First-principles data

- Si(100)-(2×1), with one H on each dimer atom, surface Si atom (bonded to 3 Si, and to In of the adsorbate; level with the adsorbate-free surface's top heavy atom) beside the adsorbed product of the step Si-H* + InMe3 → Si-InMe2* + CH4, coverage 0.85 per nm²: HSE06 ΔSCF on r²SCAN+rVV10 geometries (remark: its lab check passed, but had no case like this; the product may have lower forms) BE(Si 2p3/2) relative to E_vac of the surface prior to adsorption (single-line experimental calibration) 103.79 eV, Si 2p3/2 BE shift from the substrate signal -0.12 eV
- α-cristobalite SiO2(101) with 4.9 single silanols per nm², Si atom (in C3H9O3Si; bonded to O and 2 C, and to O of the surface) of the adsorbed product of the step O-SiMe3* + O3 → O-SiMe2(OOOMe)* (earlier: SiMe3(NMe2) binds at O-H and loses NMe2 as HNMe2), coverage 0.61 per nm²: r²SCAN ΔSCF on r²SCAN+rVV10 geometries (remark: its lab check passed, but had no case like this; the product may have lower forms) BE(Si 2p3/2) relative to E_vac of the surface prior to adsorption (single-line experimental calibration) 107.49 eV, Si 2p3/2 BE shift from the substrate signal -1.15 eV, Si 2p3/2 XPS shift due to initial-state effects, measured from the substrate's own peak -0.93 eV, core-hole screening contribution to the Si 2p3/2 BE shift relative to the substrate signal -0.22 eV